{"formula": "bare Ru(0001)", "case": "surface Ru atom (bonded to 9 Ru, and to Al of the adsorbate; level with the adsorbate-free surface's top heavy atom; one of 3 alike) beside reacted AlMe3 (split into CH3Al (on Ru) and 2 × CH3 (on Ru)), coverage 0.99 per nm²", "xc": "RPBE ΔSCF on r2SCAN+rVV10 geometries", "remark": "its lab check passed, but had no case like this; other products may be lower", "Ru 3d5/2 BE (vs. EF, one-point calibration to experiment) [eV]": 279.61, "binding energy offset of the ruthenium 3d5/2 photoemission peak from the substrate's own peak [eV]": -0.39}
{"formula": "bare RuAl(110)", "case": "surface Ru atom (bonded to 6 Al and 4 Ru, and to 2 C of the adsorbate; 0.2 Å above the adsorbate-free surface's top heavy atom) beside intact adsorbed Mo(CO)6, coverage 1.00 per nm²", "xc": "r2SCAN ΔSCF on r2SCAN+rVV10 geometries", "remark": "its lab check passed, but had no case like this; its calibration, in a metal, may not carry over; at best metastable, as a reacted form is lower", "Ru 3d5/2 BE (vs. EF, one-point calibration to experiment) [eV]": 279.17}